First-principles data

gaseous TiHCl, name: chlorohydridotitanium by ωB97X-D3(BJ) -> d(Ti–H) 1.768 Å, d(Ti–Cl) 2.249 Å, Cl–Ti–H valence angle 135 °
gas-phase ligand-exchange reaction Ti(CH3)Cl3 + BH3 → TiH(CH3)Cl2 + BH2Cl by ωB97X-D3(BJ) -> Ti-H distance (new bond, first product) 1.68 Å, Mayer bond order between the newly bonded Ti and H atoms in the first product 0.97, q_Hirshfeld(Ti) in product 1 0.47 e
gaseous TiHF⁻, doublet, anion of: fluorohydridotitanium by ωB97X-D3(BJ) (remark: a ground state's spin is unsure) -> d(Ti–H) 1.821 Å, d(Ti–F) 1.851 Å, F–Ti–H valence angle 127 °
gaseous TiH3 by PBE0-D3(BJ) -> Ti-H internuclear separation (center-ligand) 1.730 Å, IAO atomic charge at the Ti centre 1.12 e, net Bader charge on the Ti center 1.64 e
gaseous TiH(NHMe)3, name: hydridotris(methylamido)titanium by ωB97X-D3(BJ) -> r(Ti-H) (center to ligand) 1.720 Å, r(Ti-N) (center to ligand) 1.878 Å, H–Ti–N valence angle 106 °, narrowest N–Ti–N angle 112 °, θ_max(N–Ti–N) 113 °
gaseous TiH by PBE0-D3(BJ) -> Ti-H internuclear separation (center-ligand) 1.757 Å, IAO atomic charge at the Ti centre 0.40 e, net Bader charge on the Ti center 0.58 e
gaseous TiH2Cl, name: chlorodihydridotitanium by ωB97X-D3(BJ) -> r(Ti-H) (center to ligand) 1.724 Å, d(Ti–Cl) 2.205 Å, Cl–Ti–H valence angle 120 °, angle H-Ti-H 119 °
cubic Al (space group Fm-3m, No. 225), Ti_Al-H_i pair, supercell with 108 lattice sites by DFT (r2SCAN) -> Ti–H distance in the lowest-energy configuration found 1.79 Å
gas-phase ligand-exchange reaction TiF4 + SiH2Cl2 → TiHF3 + SiHCl2F by ωB97X-D3(BJ) -> Ti-H distance (new bond, first product) 1.67 Å, Mayer bond order between the newly bonded Ti and H atoms in the first product 0.97, q_Hirshfeld(Ti) in product 1 0.75 e, Si-F bond length in the second product (bond formed by the reaction) 1.59 Å, Mayer bond order of the new Si-F bond in the second product 1.15, Hirshfeld charge of the silicon atom in the second product 0.43 e
gas-phase ligand-exchange reaction TiCl4 + Si2H6 → TiHCl3 + SiH3SiH2Cl by ωB97X-D3(BJ) -> Ti-H distance (new bond, first product) 1.65 Å, Mayer bond order between the newly bonded Ti and H atoms in the first product 0.97, q_Hirshfeld(Ti) in product 1 0.44 e, Si-Cl bond length in the second product (bond formed by the reaction) 2.06 Å, Mayer bond order of the new Si-Cl bond in the second product 1.11, Hirshfeld atomic charge of silicon at the reaction centre in the second product 0.25 e
gas-phase ligand-exchange reaction TiCl4 + AlH(CH3)2 → TiHCl3 + Al(CH3)2Cl by ωB97X-D3(BJ) -> Ti-H distance (new bond, first product) 1.65 Å, Mayer bond order between the newly bonded Ti and H atoms in the first product 0.97, q_Hirshfeld(Ti) in product 1 0.44 e, Al-Cl bond length in the second product (bond formed by the reaction) 2.11 Å, Mayer bond order of the new Al-Cl bond in the second product 1.14, Hirshfeld charge of the aluminum atom in the second product 0.58 e
gaseous TiHCl3⁻, doublet, anion of: trichlorohydridotitanium by ωB97X-D3(BJ) -> d(Ti–H) 1.726 Å, shortest Ti–Cl bond length (central atom to ligand) 2.284 Å, longest Ti(center)–Cl(ligand) distance 2.300 Å, narrowest Cl–Ti–Cl angle 107 °, θ_max(Cl–Ti–Cl) 117 °, θ_min(Cl–Ti–H) 101 °